According to HSE06, a Si vacancy with added 4 H near the interface of SiO2 on the polar faces of 4H-SiC (0.7 Å from the SiO2/4H-SiC(0001) Si-face interface (interface 1), on the 4H-SiC side) (remark: one site in one model; the defect moves or rebonds away from this site; its depth differs with its charge; this method missed its lab check) has a C-13 Fermi contact hyperfine constant A_iso of the most spin-polarized atom, charge state +3 of 94.5 MHz.